| compound | symmetry | case | theory | remark | result |
|---|---|---|---|---|---|
| Sr2YAgSe4 | P2/m | neutral Se interstitial, 32-atom cell | r2SCAN | - | calculated widest gap in the density of states around EF 1.270 eV; calculated gap between the highest occupied and lowest unoccupied levels 1.270 eV |
| NiPtAl | Pnma | - | r2SCAN | doubtful | ΔE_mix vs. Pnma Ni₂Al and Pnma Pt₂Al -53.94 meV per atom |
| CaCrNiAs2 | I-4m2 | W substituting for Cr, 1 in 5 | WC | - | average DOS within approximately ±0.4 eV of the Fermi level 0.535 states/eV per atom; spin polarisation near the Fermi level 38.44 %; total spin moment ms of the cell 9.807 μ_B; largest single-site spin moment (m_max) 2.728 μ_B |
| ordered Mg₀.₅Cd₀.₅Se₀.₂₅Te₀.₇₅ | #25 | neutral V_{Te} center (site 2 of 2), 32-atom supercell | HSE06 | - | calculated widest gap in the density of states around EF 2.281 eV; calculated gap between the highest occupied and lowest unoccupied levels 2.281 eV |
| La₄In₂O | #139 | - | r2SCAN+D3(BJ) | - | mean atomic volume 30 Å³/atom |
| Zn5S2SeTe2 | Cm | I substituting for S (site 1 of 2), 1 in 6 | PET-MAD-S 1.6+D3(BJ) (machine-learned potential) | - | substitutional energy 1.3 eV |
| Pt₅Zn₂Al | #55 | Au_{Pt} center (next to 1 Al, 7 Pt and 4 Zn), 1 in every 20 substituted | r2SCAN | - | substitutional energy 0.4 eV |
| NbMnPt₁₄ | #123 | neutral V_{Pt} center (site 3 of 5), 32-atom supercell | r2SCAN | doubtful | total spin moment ms of the cell 7.846 μ_B |
| Gd₂ZnO₄ | #12 | neutral V_{Gd} center (site 2 of 2), 28-atom supercell | r2SCAN | doubtful: the cell isn't fully relaxed | total spin moment ms of the cell 48 μ_B; largest single-site spin moment (m_max) 6.901 μ_B |
| IrAuSn₄ | - | film, in (101) orientation,, roughly 11 Å in thickness, corresponding to a {111} face of the cubic parent | LDA | - | WF 4.3 eV |
| Pb₃SnO | #221 | - | optPBE-vdW | - | mean atomic volume 27 Å³/atom |
| CaMg₅P₄ | #164 | - | r2SCAN+D4 | - | directionally averaged hole effective mass (harmonic mean) 0.357 m_e |